DFT results

We ran HSE06 on rhombohedral HgGaSbTe in R3m, rhombohedral and found that its calculated smallest direct band-gap energy E_g,dir is 0.22 eV. When dolomite-type SrSn(BO3)2 in R-3 is calculated with HSE06, the E_f is -2.50 eV atom⁻¹.